1. Er2Pd2In [#127], (100) face, a half layer of In termination above Pd: r2SCAN outward shift δz of outer In atoms with respect to mid-slab -0.24 Å
2. LaMgB3O7 [#67], (110) face, a half layer of BO termination above O: r2SCAN outward shift δz of outer O atoms with respect to mid-slab -0.96 Å, outward shift δz of outer B atoms with respect to mid-slab -0.09 Å